Simulation summary

formula; space group; method; atomic volume [Å3/atom]
SrRhPd2B; P4/mmm, #123; r2SCAN meta-GGA; 16
Rb2MnVS4; Fddd, #70; r2SCAN+rVV10; 27
K2AgCl4; P4/mmm, #123; r2SCAN+rVV10; 29
Zr2Rh4Pt2B; I4/mmm, #139; r2SCAN meta-GGA; 15
La10RuAl3; P63/mmc; r2SCAN meta-GGA; 32
SrMgPdZn; R3m, #160; r2SCAN meta-GGA; 24
Mg14SiBi; P-6m2; r2SCAN meta-GGA; 22
Rb2LiLuBr6; Fm-3m, #225; r2SCAN+rVV10; 31
Sc4MgRhIr2; R-3m; r2SCAN meta-GGA; 17
La2V2N3; C2/m, #12; r2SCAN meta-GGA; 15
Mn2NbO3(PO4); Cm; r2SCAN+U; 13
Ca2Al2Ge3; C2/m, #12; r2SCAN meta-GGA; 23
Ni12Al3Ge; P4/mmm; r2SCAN meta-GGA; 11
Zr2CoCu; P4/mmm, #123; r2SCAN meta-GGA; 17
MgAgIn2; I4/mmm, #139; r2SCAN meta-GGA; 22
C7H8N2O; C2/c, #15; r2SCAN+rVV10; 9
Mg2TcN3; P-1, #2; r2SCAN meta-GGA; 12
LaMgInBi3; P21/m, #11; r2SCAN+rVV10; 31
Hf2AuAl; Amm2; r2SCAN meta-GGA; 19
CoMnGaO4; P4122, #91; r2SCAN+U; 10
Pb2CdBr6; P-3, #147; r2SCAN+rVV10; 31
CsU(PO4)2; C2/m, #12; r2SCAN+U; 19
CsCaIBr2; I4/mcm, #140; r2SCAN+rVV10; 38
Rb4Br3Cl; Pm-3m, #221; r2SCAN+rVV10; 39
Ca2CrAsO6; P21/m, #11; r2SCAN+U; 11
Y6AsP2Te3; C2/m, #12; r2SCAN+rVV10; 26
CaCr3O(PO4)3; P21/m, #11; r2SCAN+U; 12
C15H15BrN4; P21/m, #11; r2SCAN+rVV10; 10
Cd2VO3(PO4); Cm, #8; r2SCAN meta-GGA; 13
LaCo9Ga4; I4/mcm; r2SCAN meta-GGA; 14
Sr2Pd4In3Bi; P-4m2, #115; r2SCAN meta-GGA; 24
Cs2MgU2Te6; C2/m, #12; r2SCAN+rVV10; 41